Computed values

formula & system & theory & remark & ΔE$_{rxn}$ (separated reactants → separated products) [eV] \\
\hline
AlN(0001), with NH2 on three in four of the top Al atoms and NH3 on the rest, carrying the product of Mo(PhEt)2 → Mo(PhEt)* + PhEt & reaction Mo(PhEt)* + H2 → Mo(H2)* + PhEt (with the co-reactant's H-H bond parted), 1.00 nm² cell & r²SCAN+rVV10 & not checked against measurements; its electronic state is in doubt; the polar slab has an unscreened field; the precursor's own reaction is doubtful & 1.66 \\